Computed values

WP2 [C2/m], Si substituting for P (8-fold site), 1 in 24 | r²SCAN+SOC (remark: doubtful: it includes the strain energy of another functional's geometry) | ΔE_sub 0.20 eV